compound, symmetry, theory, result, measured
Lu4Sr3O9, No. 146, r2SCAN, 15 component of the elastic stiffness tensor in Voigt notation -4.3 GPa, -
Y5Gd11O24, No. 5, r2SCAN and HSE06, 11 component of the elastic stiffness tensor in Voigt notation 229 GPa; 12 component of the elastic stiffness tensor in Voigt notation 110 GPa; 13 component of the elastic stiffness tensor in Voigt notation 92.1 GPa; 22 component of the elastic stiffness tensor in Voigt notation 210 GPa; 23 component of the elastic stiffness tensor in Voigt notation 110 GPa; 33 component of the elastic stiffness tensor in Voigt notation 229 GPa, -
tungsten oxytetrachloride (WOCl4), No. 79, r2SCAN+rVV10 and r2SCAN, 16 component of the elastic stiffness tensor in Voigt notation 1.6 GPa, -
Y13La3O24, No. 5, r2SCAN, 44 component of the elastic stiffness tensor in Voigt notation 69.1 GPa; 55 component of the elastic stiffness tensor in Voigt notation 49.9 GPa; 66 component of the elastic stiffness tensor in Voigt notation 63.4 GPa; 15 component of the elastic stiffness tensor in Voigt notation 0.9 GPa; 25 component of the elastic stiffness tensor in Voigt notation 0.4 GPa; 35 component of the elastic stiffness tensor in Voigt notation 0.8 GPa, -
γ-calcium metaphosphate, -, r2SCAN, 46 component of the elastic stiffness tensor in Voigt notation -0.5 GPa, -
lanthanum hafnate (La2Hf2O7), No. 4, r2SCAN, 44 component of the elastic stiffness tensor in Voigt notation 23.8 GPa; 55 component of the elastic stiffness tensor in Voigt notation 71.5 GPa; 66 component of the elastic stiffness tensor in Voigt notation 99.6 GPa; 15 component of the elastic stiffness tensor in Voigt notation 0.5 GPa; 25 component of the elastic stiffness tensor in Voigt notation 0.1 GPa; 35 component of the elastic stiffness tensor in Voigt notation -0.3 GPa, -
lanthanum tantalate (LaTaO4), No. 36, r2SCAN, 11 component of the elastic stiffness tensor in Voigt notation 411 GPa; 12 component of the elastic stiffness tensor in Voigt notation 67.9 GPa; 13 component of the elastic stiffness tensor in Voigt notation 143 GPa; 22 component of the elastic stiffness tensor in Voigt notation 152 GPa; 23 component of the elastic stiffness tensor in Voigt notation 86.9 GPa; 33 component of the elastic stiffness tensor in Voigt notation 228 GPa, -
TiGeTe4, No. 36, r2SCAN+rVV10 and r2SCAN, 11 component of the elastic stiffness tensor in Voigt notation 93.0 GPa; 12 component of the elastic stiffness tensor in Voigt notation 14.5 GPa; 13 component of the elastic stiffness tensor in Voigt notation 15.7 GPa; 22 component of the elastic stiffness tensor in Voigt notation 30.6 GPa; 23 component of the elastic stiffness tensor in Voigt notation 15.1 GPa; 33 component of the elastic stiffness tensor in Voigt notation 80.7 GPa, -
kesterite-type copper zinc germanium selenide, -, r2SCAN, 11 component of the elastic stiffness tensor in Voigt notation 93.5 GPa; 12 component of the elastic stiffness tensor in Voigt notation 54.8 GPa; 13 component of the elastic stiffness tensor in Voigt notation 55.8 GPa; 33 component of the elastic stiffness tensor in Voigt notation 93.5 GPa; 44 component of the elastic stiffness tensor in Voigt notation 41.8 GPa; 66 component of the elastic stiffness tensor in Voigt notation 42.2 GPa, -
SnBe2SiP4, No. 82, r2SCAN, 11 component of the elastic stiffness tensor in Voigt notation 152 GPa; 12 component of the elastic stiffness tensor in Voigt notation 56.2 GPa; 13 component of the elastic stiffness tensor in Voigt notation 56.8 GPa; 33 component of the elastic stiffness tensor in Voigt notation 151 GPa; 44 component of the elastic stiffness tensor in Voigt notation 76.7 GPa; 66 component of the elastic stiffness tensor in Voigt notation 77.5 GPa, -
bismuth germanate (Bi4Ge3O12), No. 220, r2SCAN, 11 component of the elastic stiffness tensor in Voigt notation 121 GPa; 12 component of the elastic stiffness tensor in Voigt notation 25.9 GPa; 44 component of the elastic stiffness tensor in Voigt notation 44.0 GPa, "C11 115.8 GPa (single crystal, 298 K), C12 27 GPa (single crystal, 298 K), C44 43.6 GPa (single crystal, 298 K)"
Ga2Te2S, Imm2, r2SCAN+rVV10 and r2SCAN, 44 component of the elastic stiffness tensor in Voigt notation 21.7 GPa; 55 component of the elastic stiffness tensor in Voigt notation 23.0 GPa; 66 component of the elastic stiffness tensor in Voigt notation 10.8 GPa, -
Sr2YAlTe5, Cmc21, r2SCAN+rVV10 and r2SCAN, 44 component of the elastic stiffness tensor in Voigt notation 14.7 GPa; 55 component of the elastic stiffness tensor in Voigt notation 31.1 GPa; 66 component of the elastic stiffness tensor in Voigt notation 20.7 GPa, -
In3AsSe3, No. 8, r2SCAN+rVV10 and r2SCAN, 11 component of the elastic stiffness tensor in Voigt notation 63.5 GPa; 12 component of the elastic stiffness tensor in Voigt notation 12.4 GPa; 13 component of the elastic stiffness tensor in Voigt notation 17.6 GPa; 22 component of the elastic stiffness tensor in Voigt notation 74.1 GPa; 23 component of the elastic stiffness tensor in Voigt notation 23.3 GPa; 33 component of the elastic stiffness tensor in Voigt notation 57.3 GPa, -
ZnTiN2, Pna21, r2SCAN, 11 component of the elastic stiffness tensor in Voigt notation 264 GPa; 12 component of the elastic stiffness tensor in Voigt notation 139 GPa; 13 component of the elastic stiffness tensor in Voigt notation 127 GPa; 22 component of the elastic stiffness tensor in Voigt notation 254 GPa; 23 component of the elastic stiffness tensor in Voigt notation 132 GPa; 33 component of the elastic stiffness tensor in Voigt notation 231 GPa, -
ZnMgS2, No. 26, r2SCAN, 11 component of the elastic stiffness tensor in Voigt notation 106 GPa; 12 component of the elastic stiffness tensor in Voigt notation 52.6 GPa; 13 component of the elastic stiffness tensor in Voigt notation 43.4 GPa; 22 component of the elastic stiffness tensor in Voigt notation 106 GPa; 23 component of the elastic stiffness tensor in Voigt notation 46.9 GPa; 33 component of the elastic stiffness tensor in Voigt notation 116 GPa, -